crystal & symmetry & system & theory & distance from the Er atom to its nearest neighbour, S (charge -1) [Å] & displacement of the Er atom from the lattice site (charge -1) [Å] & distance from the Er atom to its nearest neighbour, S (charge -2) [Å] & displacement of the Er atom from the lattice site (charge -2) [Å] & distance from the Er atom to its nearest neighbour, S (charge -3) [Å] & displacement of the Er atom from the lattice site (charge -3) [Å] \\
\hline
3R-molybdenum disulfide & R3m, No. 160 & Er incorporated on the Mo sublattice & DD-RSH-CAM & 2.59 & 0.01 & 2.58 & 0.01 & 2.59 & 0.02 \\